Computed values

PBEsol on HSE06 geometries gives interstitial H in alpha-quartz GeO2 (P3121) (charge 0, spin 1/2, about C1 symmetry) (remark: this charge is never the stable one) a net spin on all the Ge atoms of 0.46 electrons, a net spin on all the H atoms of 0.02 electrons and a net spin on all the O atoms of 0.52 electrons.
r²SCAN + spin-orbit coupling predicts that cubic Sc4Ir7Ge6 (scandium iridium germanide) (Im-3m) (relaxed using the r2SCAN functional) has a mean Fermi velocity of 3.06 ×10⁵ m/s.
RPBE//rev-vdW-DF2 predicts that the reaction Al(CH3CH(CH2)CH3)I2* → Al(CH3CH(CH2)CH3)I* + I* on Al-terminated θ-CuAl2(001) (remark: this method puts whole depositions too far uphill) has a reaction energy (each species adsorbed separately) of 0.03 eV.
r²SCAN ΔSCF gives a Ga atom (neighbours O at 1.81, 1.86, 1.87 and 2.00 Å; nearest metal Ga at 2.88 Å; 2.45 Å from the defect) at an O vacancy (charge +2; the missing O was bonded to 1 In and 2 Ga; nearest metals Ga at 2.4 Å, In at 2.5 Å, Ga at 2.9 Å, Ga at 2.9 Å and Ga at 3.3 Å) in amorphous In-Ga-Zn oxide (In:Ga:Zn = 1:4:1) (remark: not checked against measurements; a learned potential made the glass; without the cell's charged background, about 0.2 eV higher per unit of positive charge) a core-level Ga 2p binding-energy shift (relative to its element's mean in the defect-free film) of 0.89 eV.
r²SCAN on HSE06 geometries gives the V_P–V_In complex in InP (indium phosphide) (charge -1, spin 1/2, about C3v symmetry, nucleus: In with 4 P at 2.56 to 2.58 Å, 4.01 Å from the atom with the most spin, mean of 6 alike) (remark: this charge is never the stable one; the isotropic part lacks core polarization; in a test radical the isotropic part was over 25% off the all-electron value) an isotropic ¹¹⁵In hyperfine coupling a of 35.8 MHz and an axial ¹¹⁵In hyperfine coupling b (A∥ = a + 2b) of 2.50 MHz.
RPBE on r²SCAN geometries predicts that the point defect Ni_C in orthorhombic Mo2C (molybdenum carbide) (Pbcn) (Δμi ≤ 0 and vacancy E_f ≥ 0 as the only bounds on the rich limits, no limits from other compounds) (remark: not checked against measurements) has a solution energy (Mo-rich, Ni from bulk Ni) of 3.25 eV and a solution energy (C-rich, Ni from bulk Ni) of 3.80 eV.
LAK on r²SCAN geometries predicts that an O atom (bonded to 2 In and 1 Ga; 2.66 Å from the defect) at interstitial H (charge -1; as a hydroxyl; nearest metals Zn at 2.4 Å, In at 2.5 Å, In at 2.5 Å, In at 2.6 Å and In at 2.9 Å) in amorphous In-Ga-Zn oxide (In:Ga:Zn = 2:3:1) (remark: such values missed their lab check; a learned potential made the glass; metals trap two of the electrons, and in HSE06 such forms are almost never as stable as charge +1; includes a lasting rearrangement of the glass) has a quadrupole coupling C_Q of ¹⁷O of 4.98 MHz.
B3LYP-D4/C-PCM with no outer waters predicts that aqueous [Zn(NH2OH)(OH)(H2O)4]⁺ (octahedral, singlet, ligand bound by 1 amine N, protonated at O on N; ligand, in any protonation state: hydroxylamine) has a O-H bond length of the most positive H of 0.971 Å, a zero-point energy of 399.1 kJ/mol and a coordination number of Zn of 6.
r2SCAN gives an In atom (neighbours O at 2.10, 2.10, 2.11, 2.14 and 2.16 Å; nearest metal Zn at 2.94 Å; 4.99 Å from the defect) at an O vacancy (charge +1; the missing O was bonded to 2 In and 2 Zn; nearest metals In at 2.0 Å, Zn at 2.1 Å, In at 2.5 Å, Zn at 2.6 Å and Zn at 3.4 Å) in non-crystalline In-Zn oxide of metal composition In:Zn = 1:5 (remark: not checked against measurements; a learned potential made the glass; it may ionize in a larger cell; this method's Ga and In couplings were 30 to 70% too small in two measured radicals; the isotropic part lacks core polarization; this form is never the stable one in HSE06) an isotropic ¹¹⁵In hyperfine coupling of 136 MHz, a principal ¹¹⁵In hyperfine value (smallest in size) of 132 MHz, a principal ¹¹⁵In hyperfine value (middle in size) of 132 MHz and a principal ¹¹⁵In hyperfine value (largest in size) of 145 MHz.
RPBE//rev-vdW-DF2 predicts that the conversion of adsorbed H2O and adsorbed chlorine into adsorbed HCl and adsorbed OH on Co(0001) has an activation barrier from the separately adsorbed reactants of 1.19 eV.
ωB97M-V//ωB97X-D3(BJ) gives the dissociation of GeOCl into GeCl and O in the gas phase (remark: not checked against measurements) a bond dissociation energy at 0 K of 3.94 eV.
HSE06+D3(BJ)//r²SCAN+rVV10 predicts that Pt2 cluster adsorbed on clean alpha-Al2O3(0001) (most stable cluster geometry obtained, surface reaction not included) (remark: the same calculation in r2SCAN+rVV10 missed its lab check; the flat form isn't level) has a binding energy per atom against isolated adatoms (positive if bound) of 0.75 eV, an energy to detach one atom as an isolated adatom of 1.51 eV and a binding energy per atom against free atoms (positive if bound) of 2.99 eV.
r²SCAN+rVV10//rev-vdW-DF2 predicts that the reaction RhF6* + Al* → RhF5* + AlF* on Rh(111) (remark: the same calculation in rev-vdW-DF2 missed its lab check; the energy of spin polarization is rev-vdW-DF2's; the barrier may be too low, as DFT didn't follow the whole path; a lower minimum lies just before the saddle; the slab's lower magnetic state isn't used) has an activation barrier from the separately adsorbed reactants of 0.08 eV.
r2SCAN predicts that cubic TiN (titanium nitride) (Fm-3m) ([211] tensile deformation with full transverse and shear relaxation) (remark: this method missed its lab check) has an ideal tensile strength (first peak of the true stress) of 41.6 GPa and a ratio of the ideal strength to the Young's modulus of 0.086.
CCSD(T)//ωB97X-D3(BJ) gives gaseous GaCl2(NSi2H6) (name: dichloro(disilylamido)gallium) (remark: not checked against measurements) an adiabatic ionization energy of 9.53 eV, a vertical electron affinity of 0.22 eV, an adiabatic electron affinity of 1.65 eV and an anion vertical detachment energy of 3.09 eV.
HSE06 on r²SCAN geometries gives an O atom (bonded to 1 In, 1 Ga and 1 Zn; 3.08 Å from the defect) at interstitial H (charge -1; as H on metal; nearest metals In at 1.9 Å, In at 1.9 Å, Ga at 3.2 Å, Ga at 3.2 Å and Zn at 3.3 Å) in low-density a-InGaZnO4 model with ρ = 4.75 g·cm⁻³ (remark: such values missed their lab check; a learned potential made the glass; usually not the lowest form at this charge; includes a lasting rearrangement of the glass) a quadrupole coupling C_Q of ¹⁷O of 5.91 MHz.
harmonic transition-state theory on r²SCAN+rVV10//rev-vdW-DF2 predicts that splitting of chemisorbed SiCl3CH3 into adsorbed SiCl2CH3 and a chlorine adatom on Si-terminated CoSi2(111) (remark: the same calculation in rev-vdW-DF2 missed its lab check on barriers) has a log10 of the forward rate constant in s⁻¹ (200 °C) of 1.8, a log10 of the forward rate constant in s⁻¹ (300 °C) of 3.6, a log10 of the forward rate constant in s⁻¹ (400 °C) of 4.8, a log10 of the backward rate constant in s⁻¹ (300 °C, per site at unit coverages) of -3.1 and a log10 of the reaction probability per collision from the gas (300 °C) of -9.2.
r²SCAN on r²SCAN+rVV10 geometries gives an F atom (bonded to Si; one of 2 alike) of intact adsorbed SiF2 on NH2/NH-terminated β-Si3N4(0001) with 6.0 NH2 nm⁻² and 6.0 NH nm⁻² (coverage 0.67 × 10¹⁴ cm⁻²) (remark: at best metastable, as a reacted form is lower) a Bader charge of F (ground state) of -0.88 e, a Bader charge of F (with the core hole, counting its charge) of -0.05 e, an adsorbate's gain of Bader electrons with the core hole (which overstates the charge transfer) of 0.13 and a range of the initial-state F 1s shifts over the like atoms (highest less lowest) of 0.17 eV.
r2SCAN gives a Zn atom (bonded to 5 O; 3.15 Å from the defect) at an O vacancy (charge 0; the missing O was bonded to 2 In and 2 Zn; nearest metals In at 1.8 Å, Zn at 2.0 Å, Zn at 2.1 Å, In at 2.4 Å and Zn at 3.2 Å) in a-InGaZnO (In:Ga:Zn = 3:1:1) (remark: not checked against measurements; a learned potential made the glass; with the core hole its sign may differ) an initial-state Zn 1s binding-energy shift (relative to its element's mean in the defect-free film) of 0.28 eV and an initial-state Zn 1s binding-energy shift (relative to the same atom without the defect) of 0.14 eV.
binary-encounter-Bethe (BEB) theory on Hartree-Fock orbitals with an ωB97M-V threshold gives gaseous Sn(NH2)2 (name: diamidotin) (remark: not checked against measurements) a total electron-impact ionization cross section at 70 eV of 9.39 Å², a total electron-impact ionization cross section at 100 eV of 8.93 Å², a total electron-impact ionization cross section at 200 eV of 6.88 Å², a total electron-impact ionization cross section at 500 eV of 3.96 Å² and a total electron-impact ionization cross section at 1000 eV of 2.38 Å².
CCSD(T)//ωB97X-D3(BJ) predicts that the TeO2 + O⁻ channel of DEA to gaseous TeO3 (remark: not checked against measurements) has a thermochemical threshold energy at 0 K of 0.52 eV.
r2SCAN gives an O atom (bonded to 3 In; 2.75 Å from the defect) at an O vacancy (charge +2; the missing O was bonded to 4 In; nearest metals In at 2.1 Å, In at 2.5 Å, In at 2.6 Å, In at 2.7 Å and Zn at 3.6 Å) in a-InGaZnO (In:Ga:Zn = 2:1:1) (remark: not checked against measurements; a learned potential made the glass; without the cell's charged background, about 0.2 eV higher per unit of positive charge; with the core hole its sign may differ) an initial-state O 1s binding-energy shift (relative to its element's mean in the defect-free film) of 0.09 eV and an initial-state O 1s binding-energy shift (relative to the same atom without the defect) of 0.51 eV.
r²SCAN with HSE06 band edges predicts that the point defect C_Y in bixbyite Y2O3 (24d site, 6-fold O coordination, mean distance 2.28 Å) (remark: a charge may not be stable; this method missed its lab check on levels) has a zero phonon line (hole capture at charge -2) of 5.03 eV, a relaxation energy (hole capture at charge -2) of 1.35 eV, a mean phonon energy (hole capture at charge -2) of 91 meV, a lower bound on the Huang Rhys factor (hole capture at charge -2) of 14.8, a classical barrier to nonradiative capture (hole capture at charge -2) of 2.50 eV and an emission width at 300 K (hole capture at charge -2) of 0.85 eV.
r²SCAN+rVV10 gives the reaction O-H* + MoO2Cl2 → O-MoO2Cl* + HCl (first ligand exchange) on m-ZrO2(-111) surface hydroxylated with 4.5 bridge-bonded OH per nm² (1.33 nm² supercell) a H-Cl distance at the transition state (a bond that the reaction forms) of 1.77 Å, a Mo-O distance at the transition state (a bond that the reaction forms) of 1.93 Å, a O-H distance at the transition state (a bond that the reaction breaks) of 1.07 Å, a Mo-Cl distance at the transition state (a bond that the reaction breaks) of 3.38 Å and a lower bound on the transition state's imaginary frequency of 58 cm-1.
r²SCAN+rVV10 predicts that one N2 molecule on free-standing monolayer 1H-MoS2 with one Mo vacancy (remark: r2SCAN+rVV10 missed its lab check on the few such cases measured) has an adsorption energy (in its physisorption well, negative if bound) of -0.096 eV.
PBEsol on HSE06 geometries gives interstitial As in diamond cubic Si (Fd-3m) (charge 0, spin 1/2, about Cs symmetry, nucleus: Si with 4 Si at 2.32 to 2.36 Å, 4.72 Å from the atom with the most spin, mean of 2 alike) a net spin on the atom (in its Voronoi cell) of 0.032 electrons.
PBE0-D3(BJ) predicts that the gas-phase reaction GeCl → Ge + Cl has a bond dissociation enthalpy at 298 K of 392.7 kJ/mol and a reaction entropy at 298 K and 1 bar of 87 J/(mol K).
ωB97X-D3(BJ) gives the gas-phase oxidative addition IrCl(CO)2 + NH3 → IrH(NH2)Cl(CO)2 a Hirshfeld charge on the Ir in the first reactant of 0.11 e, a N-H distance (reacting bond in the second reactant) of 1.01 Å, a N-H Mayer bond order (reacting bond in the second reactant) of 1.00 and a Hirshfeld charge on the N in the second reactant of -0.33 e.
LC-ωPBE-D3(BJ)/SMD//B3LYP-D4 with no outer waters and a literature proton hydration energy gives the reaction [Co(H3SiO4)(H2O)5]⁺(aq) ⇌ [Co(H3SiO4)(OH)(H2O)4](aq) + H⁺(aq) (ligand, in any protonation state: silicate) (remark: the same calculation in ωB97M-V/SMD missed its lab check; the method's mean absolute error on like measurements is 4.1 log units) a pKa at 25 °C of 11.4.
r²SCAN+rVV10 predicts that polar Pca2₁ orthorhombic Hf0.5Zr0.5O2 ((011) film, biaxial strain ε = +1%, one quasi-random cation arrangement in a Hf16Zr16O64 cell) has an effective coordination number of Hf of 6.7, a mean bond length of Hf of 2.139 Å, an effective coordination number of Zr of 6.7, a mean bond length of Zr of 2.151 Å, an effective coordination number of O of 3.4 and a mean bond length of O of 2.144 Å.
DD-PBE0 predicts that F on O's site in amorphous In-Ga oxide (In:Ga = 1:2) (at an O site originally bonded to Ga at 1.94 Å, Ga at 1.97 Å, In at 2.19 Å) (remark: a learned potential made the glass; not checked against measurements; one site in one model) has a reaction energy of filling the O vacancy (negative if favourable) (from ½F2, charge 0 when empty and +1 when filled, Fermi level at the conduction band minimum) of -4.63 eV and a reaction energy of filling the O vacancy (negative if favourable) (from ½F2, charge +2 when empty and +1 when filled, Fermi level at the conduction band minimum) of -4.79 eV.
r²SCAN+rVV10 gives anatase TiO2 with 1 Y for Ti and 1 interstitial H in 16 formula units (lowest arrangement found, stress-free, space group Pm) (remark: not checked against measurements) a mean bond length of Ti of 1.944 Å, an effective coordination number of Ti of 5.8, a mean bond length of Y of 2.179 Å, an effective coordination number of Y of 5.9, a mean bond length of H of 0.972 Å and an effective coordination number of H of 1.